crystal, symmetry, system, method, remark, result, experimental value
Cd4Zn3S4Se3, "R3m, rhombohedral", "P-for-S substitution (site 3 of 4), sublattice concentration 1/12", MACE-MPA-0+D3(BJ) (machine-learned potential), -, energy of substitution 1.7 eV, -
In2Al2NP3, "P3m1, trigonal", "(11-20) slab, film thickness 9.6 Å", DFT-LDA, -, ionization potential 5.5 eV, -
Pd6CuBi, "P4/mmm, tetragonal", -, r²SCAN+SOC, -, density of states within about 0.4 eV of the Fermi energy 0.846 states/eV per atom, -
Cs2K2OsO4, C2/m, "(010) surface, 9.6 Å film", r2SCAN meta-GGA, -, maximum atom-resolved spin moment 0.977 μB, -
Pd4Au3Al, "I4/mmm, tetragonal", "neutral Au vacancy (next to 4 Au and 8 Pd), 32-atom supercell", DFT (PBEsol), -, density of states within about 0.4 eV of the Fermi energy 0.464 states/eV per atom, -
BaSr3Cu2Si4O14, "Cm, monoclinic", -, AM05+U, doubtful: it includes the strain energy of another functional's geometry, "energy of mixing ΔE_mix (reference states: Ba2CuSi2O7 and Sr2CuSi2O7, both in space group P-421m) 0.111 meV per atom", -
magnesium manganite, "Fddd, orthorhombic", -, HSE06 hybrid DFT, -, theoretical widest gap in the density of states around EF 3.327 eV; theoretical HOMO-LUMO energy gap ΔEHL 3.327 eV; maximum atom-resolved spin moment 3.478 μB, -
Ag5CuSn2, "Fmm2, orthorhombic", "Zn-for-Ag substitution (site 2 of 5), sublattice concentration 1/20", SG4, -, density of states within about 0.4 eV of the Fermi energy 0.263 states/eV per atom, -
Sn3PtS6Se2, "P3m1, trigonal", "neutral antisite S on the Se sublattice (next to 3 Pt), 36 atoms per supercell, pure elements as reference", rMS-RPBEl, doubtful: it includes the strain energy of another functional's geometry, formation energy 0.0 eV, -
In6N3PAs2, "P31m, trigonal", -, PET-OMAD-S (machine-learned potential), -, ΔHf 0.1 eV/atom, -
CrMoRu6, P-6m2, -, r2SCAN meta-GGA, -, theoretical density 11.57 g/cm3; average nearest-neighbor distance ⟨dNN⟩ 2.634 Å; lattice parameter a 5.415 Å; length of lattice vector c 4.263 Å; average distance between Cr and its 12 nearest neighbours 2.664 Å; average distance between Mo and its 12 nearest neighbours 2.678 Å, -
bcc strontium, -, "(111) slab, film thickness 5.4 Å", PBEsol+D3(BJ), -, vacuum work function 2.3 eV, "Sr (fcc, Fm-3m): work function 2.74 eV (photoelectric)"
NaSrPb3B3N6, "R-3m, rhombohedral", -, DFT (PBEsol), -, K0 82 GPa, -
TiCu2Al, Fm-3m, "V substituting for Ti, 25% V", DFT (PBEsol), -, density of states within about 0.4 eV of the Fermi energy 0.551 states/eV per atom; spin polarization near the Fermi level 27.07 %; maximum atom-resolved spin moment 1.473 μB, -
2H-tungsten disulfide, -, "Ba-for-W substitution, sublattice concentration 1/8", r²SCAN+D3(BJ), -, lattice parameter a 3.302 Å; length of lattice vector c 12.30 Å; mean dopant-site bond length (CN = 6) 2.728 Å; per-atom volume change ΔV/V0 7.687 %, -
alpha-TiAu, -, "Mo-for-Ti substitution, sublattice concentration 1/16", r2SCAN meta-GGA, -, density of states within about 0.4 eV of the Fermi energy 0.562 states/eV per atom, -